With HSE06-D3(BJ)//r2SCAN+rVV10, we obtain for the reaction H* + H* → H2(g) (recombinative desorption) with one atom from each of two neighbouring top atoms that aren't dimerised (SiH-H and SiH-H) on strained Si(001)-2x1:H (+3.0% in-plane, negative for compression) (2.51 nm² cell) (remark: r2SCAN+rVV10 missed its lab check on barriers; a lower path may exist) an activation barrier of 2.68 eV and a reverse barrier (from the adsorbed products) of 2.43 eV.

With HSE06-D3(BJ)//r2SCAN+rVV10, we obtain for the reaction O-H* + SiH3Cl → O-SiH2Cl* + H2 on a-SiO2 (4.1 OH/nm²) (1.45 nm² cell) (remark: r2SCAN+rVV10 missed its lab check on barriers; one patch of a glass that a learned potential made; the slab has a lower form) an activation barrier (from the adsorbed state) of 1.25 eV and a transition-state energy (relative to the separated reactants) of 0.61 eV.

Calculations on the reaction Si3H8(g) + H* → SiH3* + Si2H6(g) (exchange with a surface group; the molecule's Si atom gives one of its own H atoms to the leaving group, and takes the surface's) at a surface Si atom on Si(001)-(2×1):H with a single P atom directly beneath the reaction site (2.36 nm² cell) with RPBE//r2SCAN+rVV10 (remark: not checked against measurements; its electronic state is in doubt; other bonds change too) yield an activation barrier (from the adsorbed state) of 1.39 eV, a transition-state energy (relative to the separated reactants) of 1.87 eV, a reverse barrier (from the adsorbed products) of 1.62 eV and an overall barrier (largest rise from any state to a later one, desorption included) of 1.87 eV.

Calculations on the reaction C2H5* → H* + C2H4(g) (β-hydride elimination; the group's β H atom goes to the Si atom that bore the alkyl) at two neighbouring atoms of a step's edge (Si-C2H5 and Si-H) on otherwise H-covered 4H-SiC(000-1) with bilayer steps (2.62 nm² cell) with HSE06-D3(BJ)//r2SCAN+rVV10 (remark: not checked against measurements) yield an activation barrier of 3.41 eV and a reverse barrier (from the adsorbed products) of 2.25 eV.

Calculations on the reaction H* + H* → H2(g) (recombinative desorption) at the two atoms of one dimer (Ge-H and Ge-H) on H-covered Si(001)-2×1, with its top three layers of Ge (2.36 nm² cell) with rev-vdW-DF2//r2SCAN+rVV10 (remark: r2SCAN+rVV10 missed its lab check on barriers; a higher saddle may lie on the way; other bonds change too; the surface rearranged as it relaxed) yield an activation barrier of 1.97 eV and a reverse barrier (from the adsorbed products) of 1.07 eV.

Calculations on the reaction Ru(acac)2(CO)2 → C12H13O6Ru* + H* (by C-H scission; Ru(acac)2(CO)2 = bis(acetylacetonato)dicarbonylruthenium) on bare Ru(0001) (1.57 nm² cell) with optB88-vdW//r2SCAN+rVV10 (remark: r2SCAN+rVV10 missed its lab check on barriers; the adsorbed molecule has a nearly broken bond) yield an activation barrier (from the adsorbed state) of 0.81 eV.

Calculations on the reaction O-H* + Hf(OiPr)4 → O-Hf(OiPr)3* + iPrOH (first ligand exchange) on hydroxylated monoclinic HfO2(-111), with 2.3 terminal OH and 2.3 bridging OH per nm² (1.31 nm² cell) with r2SCAN+rVV10 (remark: this method missed its lab check on barriers) yield an activation barrier (from the adsorbed state) of 0.63 eV, a transition-state energy (relative to the separated reactants) of -3.51 eV, a reverse barrier (from the adsorbed products) of 0.07 eV and an overall barrier (largest rise from any state to a later one, desorption included) of 0.88 eV.

With HSE06-D3(BJ)//r2SCAN+rVV10, we obtain for the reaction N-SiCl3* + H → N-SiCl2* + HCl (ligand's removal by a hydrogen atom; following N-H* + SiCl4 → N-SiCl3* + HCl; the grafted Si is bonded to one NH of the surface) on beta-Si3N4 (0001) surface, 6.0 NH2/nm² + 6.0 NH/nm² (1.50 nm² cell) (remark: not checked against measurements; a lower path may exist) an activation barrier (from the adsorbed state) of 0.66 eV, a transition-state energy (relative to the separated reactants) of 0.63 eV, a reverse barrier (from the adsorbed products) of 0.52 eV and an overall barrier (largest rise from any state to a later one, desorption included) of 0.66 eV.

Calculations on the reaction 2 CH3S* → (CH3S)2 at a full inhibitor layer of methanethiol (bound by MeSH → CH3S* + ½ H2; 6.1 per nm²) on clean copper (111) surface (1.48 nm² cell) with RPBE//r2SCAN+rVV10 (remark: r2SCAN+rVV10 missed its lab check on layers' densities and losses) yield an activation barrier of 1.35 eV, a reaction energy (to the adsorbed products) of 1.26 eV, a reaction energy (to the separated products) of 0.37 eV and a desorption energy of the gaseous product of -0.89 eV.